Computed values

* (010)-oriented MgCd3Te4 surface [No. 38]: r2SCAN surface energy per unit area 0.37 J/m²
* (-121)-oriented Ba7VW8O32 surface [No. 1]: r2SCAN surface energy per unit area 0.50 J/m²
* (01-12)-oriented Mo8Ga41 surface [No. 148]: r2SCAN (remark: perhaps lowered by a distortion) surface energy per unit area 1.06 J/m²
* (102)-oriented famatinite Cu3SbS4 surface [No. 121]: RPBE surface energy per unit area 0.10 J/m²
* (001)-oriented BaAl2Ti2O8 surface [No. 15]: r2SCAN surface energy per unit area 0.97 J/m²
* (010)-oriented Sc3S surface [No. 63]: r²SCAN+rVV10 surface energy per unit area 1.17 J/m²
* (312)-oriented LaAl11 surface [No. 141]: r2SCAN surface energy per unit area 0.91 J/m²
* (101)-oriented Zr2V2C3 surface [No. 12]: r2SCAN surface energy per unit area 2.34 J/m²
* (001)-oriented Bi3O2S3 surface [No. 139]: r²SCAN+D4 surface energy per unit area 0.27 J/m²
* (103)-oriented FeCo4Al3 surface [No. 123]: r2SCAN surface energy per unit area 2.51 J/m²
* (10-1)-oriented SrMg8Hg3Se12 surface [No. 1]: r2SCAN surface energy per unit area 0.38 J/m²
* (001)-oriented Hf4AlP surface [No. 97]: r²SCAN+rVV10 surface energy per unit area 2.42 J/m²
* Ag26HgF27 [Fm-3m], (110) surface: r2SCAN surface energy per unit area 0.49 J/m²
* Cr [Im-3m], (321) surface: r2SCAN surface energy per unit area 2.95 J/m² [experimental value: Cr (Im-3m): mean surface energy 2.3 J/m² (solid at melting point)]
* (010)-oriented HfB surface [No. 63]: r²SCAN+rVV10 surface energy per unit area 2.18 J/m²
* (100)-oriented HfZrO surface [No. 14]: r2SCAN surface energy per unit area 1.86 J/m²
* (001)-oriented Lu11Y12HfO26(O2)11 surface [No. 1]: r2SCAN surface energy per unit area 1.11 J/m²
* (0001)-oriented Fe2Co3Ge surface [No. 164]: r2SCAN surface energy per unit area 2.18 J/m²
* (001)-oriented Ti2CN surface [No. 123]: PBEsol surface energy per unit area 1.64 J/m²
* (01-12)-oriented Zn5Al7 surface [No. 164]: r2SCAN surface energy per unit area 0.84 J/m²
* (101)-oriented Cd2SnSiP4 surface [No. 82]: r²SCAN+rVV10 surface energy per unit area 0.97 J/m²
* (100)-oriented ZnNiGeO4 surface [No. 62]: r²SCAN+U surface energy per unit area 0.81 J/m²
* (010)-oriented SmInS3 surface [No. 26]: r2SCAN surface energy per unit area 0.40 J/m²
* imiterite (Ag2HgS2), (011) surface: r²SCAN+rVV10 surface energy per unit area 0.48 J/m²
* (10-10)-oriented SrIn3 surface [No. 194]: r2SCAN surface energy per unit area 0.49 J/m²
* (10-13)-oriented Ti2Co3Sn surface [No. 164]: r2SCAN surface energy per unit area 2.18 J/m²
* (20-21)-oriented AgAuAl2O4 surface [No. 187]: r2SCAN (remark: may be polar) surface energy per unit area 1.23 J/m²
* K2HfO3 [P63/mcm], (0001) surface: r2SCAN surface energy per unit area 0.71 J/m²
* (510)-oriented Fe3CoGa surface [No. 8]: r²SCAN+rVV10 surface energy per unit area 2.43 J/m²
* (102)-oriented BaZnAsF surface [No. 129]: r2SCAN surface energy per unit area 0.49 J/m²
* (001)-oriented Sr2Pd3As3 surface [No. 63]: r2SCAN surface energy per unit area 0.01 J/m²
* (0001)-oriented Al2Se3 surface [No. 166]: r²SCAN+D4 surface energy per unit area 0.12 J/m²